First-principles data

the reaction Ru(CH3NC(CH3)NCH2)(Me-amd)* → Ru(Me-amd)* + CH3NC(CH3)NCH2* on Ru(10-15) (Me-amd: N,N'-dimethylacetamidinate) was studied in rev-vdW-DF2, where its Ru-N separation at the saddle point for the dissociating bond equals 2.71 Å, its magnitude of the TS imaginary frequency with the slab atoms held fixed equals 72 cm-1, its net Bader charge of the adsorbate at the transition state equals -0.86 e and its ZPE correction to the forward barrier equals -0.05 eV.